Calculated properties

Within r2SCAN meta-GGA, an O atom (bonded to 3 In; to 2 In and 1 Ga without the defect; 1.81 Å from the defect) at an O vacancy (charge +2; the missing O was bonded to 4 In; nearest metals In at 2.0 Å, In at 2.2 Å, In at 2.5 Å, Ga at 3.2 Å and In at 3.5 Å) in a-InGaO (In:Ga = 1:2) (remark: such values missed their lab check; a learned potential made the glass; includes a lasting rearrangement of the glass) is found to have a ¹⁷O quadrupolar coupling constant C_Q of 3.10 MHz and a ηQ of 0.80.

An O atom (bonded to 2 In and 1 Ga; to 3 In and 1 Ga without the defect; 3.65 Å from the defect) at interstitial H (charge -1; as a hydroxyl; nearest metals Ga at 2.4 Å, In at 2.6 Å, In at 2.6 Å, In at 2.6 Å and In at 2.9 Å) in amorphous mixed oxide of indium, gallium and zinc in the atomic proportions 2:2:1 was studied in r2SCAN meta-GGA (remark: such values missed their lab check; a learned potential made the glass; it may ionize in a larger cell; metals trap two of the electrons, and in HSE06 such forms are almost never as stable as charge +1), where its ¹⁷O quadrupolar coupling constant C_Q equals 3.61 MHz and its ηQ equals 0.67.

An O atom (bonded to 3 Zn; to 4 Zn without the defect; 1.79 Å from the defect) at an O vacancy (charge +2; the missing O was bonded to 1 Ga and 2 Zn; nearest metals Zn at 1.9 Å, Ga at 2.1 Å, Zn at 2.6 Å, Zn at 2.8 Å and Zn at 3.3 Å) in am-InGaZnO₄ was studied in LAK on r²SCAN geometries (remark: such values missed their lab check; a learned potential made the glass), where its ¹⁷O quadrupolar coupling constant C_Q equals 3.43 MHz.

An O atom (bonded to 1 In, 1 Ga and 1 Zn; 3.51 Å from the defect) at an O vacancy (charge 0; the missing O was bonded to 4 In; nearest metals In at 1.8 Å, In at 2.2 Å, In at 2.3 Å, In at 2.5 Å and In at 3.7 Å) in amorphous mixed oxide of indium, gallium and zinc in the atomic proportions 5:1:3 was studied in LAK on r²SCAN geometries (remark: such values missed their lab check; a learned potential made the glass), where its ¹⁷O quadrupolar coupling constant C_Q equals 4.81 MHz.

An O atom (bonded to 2 In and 1 Ga; to 3 In and 1 Ga without the defect; 2.86 Å from the defect) at interstitial H (charge -1; as H on metal; nearest metals In at 1.8 Å, In at 1.9 Å, Ga at 2.8 Å, Ga at 3.2 Å and In at 3.5 Å) in amorphous In-Ga oxide (In:Ga = 3:1) was studied in LAK on r²SCAN geometries (remark: such values missed their lab check; a learned potential made the glass; usually not the lowest form at this charge), where its ¹⁷O quadrupolar coupling constant C_Q equals 3.64 MHz.

An O atom (bonded to 1 In, 1 Ga and 2 Zn at 1.88 to 2.16 Å) in amorphous mixed oxide of indium, gallium and zinc in the atomic proportions 2:1:2 (defect-free quenched configuration #4) was studied in r²SCAN with semicore states (remark: such values missed their lab check; a learned potential made the glass), where its ¹⁷O quadrupolar coupling constant C_Q equals 1.88 MHz.

An O atom (bonded to 2 Ga and 1 Zn; 3.46 Å from the defect) at interstitial H (charge -1; as H on metal; nearest metals Ga at 1.6 Å, Zn at 2.0 Å, Zn at 2.8 Å, Zn at 2.9 Å and Zn at 3.1 Å) in a-GaZnO (Ga:Zn = 1:5) was studied in HSE06 on r²SCAN geometries (remark: such values missed their lab check; a learned potential made the glass; usually not the lowest form at this charge; includes a lasting rearrangement of the glass), where its ¹⁷O quadrupolar coupling constant C_Q equals 5.61 MHz.

An O atom (bonded to 2 In and 1 Ga; to 3 In and 1 Ga without the defect; 3.76 Å from the defect) at interstitial H (charge +1; as a hydroxyl; nearest metals Ga at 2.4 Å, In at 2.7 Å, Ga at 2.8 Å, In at 2.9 Å and In at 3.1 Å) in a-InGaO (In:Ga = 1:1) was studied in HSE06 on r²SCAN geometries (remark: such values missed their lab check; a learned potential made the glass; includes a lasting rearrangement of the glass), where its ¹⁷O quadrupolar coupling constant C_Q equals -3.15 MHz.

An O atom (bonded to 3 Ga and 1 Zn at 1.83 to 2.11 Å) in amorphous mixed oxide of indium, gallium and zinc in the atomic proportions 1:3:6 (defect-free quenched configuration #2) was studied in LAK on r²SCAN geometries (remark: such values missed their lab check; a learned potential made the glass), where its ¹⁷O quadrupolar coupling constant C_Q equals 2.59 MHz.

An O atom (bonded to 1 In and 3 Zn; 2.95 Å from the defect) at an O vacancy (charge 0; the missing O was bonded to 2 In and 2 Zn; nearest metals In at 1.7 Å, Zn at 2.2 Å, In at 2.4 Å, Zn at 2.6 Å and Zn at 3.3 Å) in a-InZnO (In:Zn = 2:1) was studied in LAK on r²SCAN geometries (remark: such values missed their lab check; a learned potential made the glass; the sign means little, as η is near 1), where its ¹⁷O quadrupolar coupling constant C_Q equals 0.76 MHz.

Within HSE06 on r²SCAN geometries, an O atom (bonded to 4 In; 2.90 Å from the defect) at an O vacancy holding one H (charge +1; as H on metal; the missing O was bonded to 2 In and 2 Zn; nearest metals Zn at 2.0 Å, In at 2.2 Å, In at 2.2 Å, Zn at 2.5 Å and Zn at 3.5 Å) in amorphous mixed oxide of indium, gallium and zinc in the atomic proportions 2:1:1 (remark: such values missed their lab check; a learned potential made the glass) is found to have a ¹⁷O quadrupolar coupling constant C_Q of 2.12 MHz.

An O atom (bonded to 4 In; 3.19 Å from the defect) at interstitial H (charge -1; as a hydroxyl; nearest metals In at 2.5 Å, In at 2.6 Å, In at 2.6 Å, In at 2.7 Å and In at 3.0 Å) in a-InZnO (In:Zn = 5:1) was studied in r2SCAN meta-GGA (remark: such values missed their lab check; a learned potential made the glass; it may ionize in a larger cell; metals trap two of the electrons, and in HSE06 such forms are almost never as stable as charge +1; includes a lasting rearrangement of the glass), where its ¹⁷O quadrupolar coupling constant C_Q equals 2.53 MHz and its ηQ equals 0.56.

Within r2SCAN meta-GGA, an O atom (bonded to 4 Zn; 3.19 Å from the defect) at interstitial H (charge -1; as H on metal; nearest metals Zn at 1.6 Å, Zn at 1.7 Å, Zn at 2.7 Å, Zn at 2.7 Å and Zn at 2.8 Å) in a-InZnO (In:Zn = 1:5) (remark: such values missed their lab check; a learned potential made the glass; usually not the lowest form at this charge; the sign means little, as η is near 1) is found to have a ¹⁷O quadrupolar coupling constant C_Q of -3.17 MHz and a ηQ of 0.95.

An O atom (bonded to 3 Ga and 1 Zn; 3.50 Å from the defect) at interstitial H (charge -1; as H on metal; nearest metals In at 1.8 Å, Ga at 2.7 Å, Ga at 2.7 Å, Zn at 2.8 Å and Zn at 2.9 Å) in amorphous mixed oxide of indium, gallium and zinc in the atomic proportions 1:3:2 was studied in LAK on r²SCAN geometries (remark: such values missed their lab check; a learned potential made the glass; usually not the lowest form at this charge), where its ¹⁷O quadrupolar coupling constant C_Q equals -2.36 MHz.

An O atom (bonded to 2 Ga and 1 Zn; 3.49 Å from the defect) at interstitial H (charge -1; as a hydroxyl; nearest metals Ga at 2.5 Å, Ga at 2.6 Å, Ga at 2.6 Å, In at 2.7 Å and Ga at 3.4 Å) in amorphous mixed oxide of indium, gallium and zinc in the atomic proportions 1:2:1 was studied in HSE06 on r²SCAN geometries (remark: such values missed their lab check; a learned potential made the glass; metals trap two of the electrons, and in HSE06 such forms are almost never as stable as charge +1; includes a lasting rearrangement of the glass), where its ¹⁷O quadrupolar coupling constant C_Q equals 5.27 MHz.

Within r2SCAN meta-GGA, an O atom (bonded to 2 Ga and 1 Zn; 2.98 Å from the defect) at an O vacancy holding one H (charge +1; as H on metal; the missing O was bonded to 3 Ga; nearest metals Ga at 1.7 Å, Ga at 2.0 Å, Ga at 2.7 Å, Zn at 3.2 Å and Zn at 3.2 Å) in amorphous Ga-Zn oxide (Ga:Zn = 1:1) (remark: such values missed their lab check; a learned potential made the glass) is found to have a ¹⁷O quadrupolar coupling constant C_Q of 4.83 MHz and a ηQ of 0.46.

Within LAK on r²SCAN geometries, an O atom (bonded to 3 In and 1 Ga at 1.87 to 2.34 Å) in amorphous mixed oxide of indium, gallium and zinc in the atomic proportions 3:1:1 (defect-free quenched configuration #4) (remark: such values missed their lab check; a learned potential made the glass) is found to have a ¹⁷O quadrupolar coupling constant C_Q of 2.46 MHz.

An O atom (bonded to 4 Zn; 2.85 Å from the defect) at an O vacancy (charge 0; the missing O was bonded to 1 In and 3 Zn; nearest metals In at 1.7 Å, Zn at 1.8 Å, Zn at 1.9 Å, Zn at 2.3 Å and Zn at 3.4 Å) in a-InZnO (In:Zn = 1:3) was studied in r2SCAN meta-GGA (remark: such values missed their lab check; a learned potential made the glass), where its ¹⁷O quadrupolar coupling constant C_Q equals 2.54 MHz and its ηQ equals 0.53.

Within r2SCAN meta-GGA, an O atom (neighbours Zn at 1.96 Å (which has 4 O), In at 2.07 Å (4 O), In at 2.12 Å (6 O), Zn at 2.49 Å (4 O); 2.58 Å from the defect) at interstitial H (charge -1; as H on metal; nearest metals Zn at 1.7 Å, Zn at 1.8 Å, In at 2.1 Å, Zn at 3.1 Å and Zn at 3.7 Å) in a-InZnO (In:Zn = 1:2) (remark: such values missed their lab check; a learned potential made the glass; usually not the lowest form at this charge) is found to have a ¹⁷O quadrupolar coupling constant C_Q of 4.87 MHz and a ηQ of 0.15.

An O atom (bonded to 2 Ga and 2 Zn at 1.89 to 2.33 Å) in amorphous mixed oxide of indium, gallium and zinc in the atomic proportions 1:4:1 (defect-free quenched configuration #2) was studied in r2SCAN meta-GGA (remark: such values missed their lab check; a learned potential made the glass), where its ¹⁷O quadrupolar coupling constant C_Q equals -3.64 MHz and its ηQ equals 0.81.

An O atom (bonded to 3 Ga; 3.37 Å from the defect) at interstitial H (charge +1; as a hydroxyl; nearest metals Ga at 2.4 Å, Ga at 2.5 Å, Ga at 2.6 Å, Ga at 2.7 Å and Ga at 3.2 Å) in amorphous Ga2O3 was studied in r2SCAN meta-GGA (remark: such values missed their lab check; a learned potential made the glass), where its ¹⁷O quadrupolar coupling constant C_Q equals 5.72 MHz and its ηQ equals 0.46.

Within r2SCAN meta-GGA, an O atom (bonded to 2 In and 2 Ga; 2.83 Å from the defect) at an O vacancy (charge 0; the missing O was bonded to 1 In and 2 Ga; nearest metals In at 1.5 Å, Ga at 1.8 Å, Ga at 2.5 Å, Ga at 3.4 Å and Ga at 3.7 Å) in a-InGaO (In:Ga = 1:5) (remark: such values missed their lab check; a learned potential made the glass) is found to have a ¹⁷O quadrupolar coupling constant C_Q of -2.78 MHz and a ηQ of 0.07.

Within LAK on r²SCAN geometries, an O atom (bonded to 2 Ga and 1 Zn; 2.64 Å from the defect) at interstitial H (charge -1; as H on metal; nearest metals Zn at 1.7 Å, Ga at 1.7 Å, Zn at 3.1 Å, Ga at 3.2 Å and Zn at 3.2 Å) in a-GaZnO (Ga:Zn = 5:1) (remark: such values missed their lab check; a learned potential made the glass; usually not the lowest form at this charge; includes a lasting rearrangement of the glass) is found to have a ¹⁷O quadrupolar coupling constant C_Q of 5.69 MHz.

Within LAK on r²SCAN geometries, an O atom (neighbours Ga at 1.80 Å (which has 4 O), Zn at 1.95 Å (5 O), Ga at 2.10 Å (6 O); 2.88 Å from the defect) at interstitial H (charge -1; as H on metal; nearest metals In at 1.9 Å, In at 2.0 Å, Ga at 2.8 Å, Ga at 3.0 Å and In at 3.5 Å) in amorphous In-Ga-Zn oxide (In:Ga:Zn = 3:2:1) (remark: such values missed their lab check; a learned potential made the glass; the structure isn't a minimum in HSE06; usually not the lowest form at this charge) is found to have a ¹⁷O quadrupolar coupling constant C_Q of -3.45 MHz and a ηQ of 0.69.